DFT results

We ran DFT (r2SCAN) on pseudowollastonite-type BaGeO3 and found that its gap slope with pressure is 47.5 meV/GPa, its calculated gap slope with log volume is -2.90 eV, its calculated least direct gap slope with log volume is -3.14 eV and its hydrostatic bulk modulus is 60.9 GPa.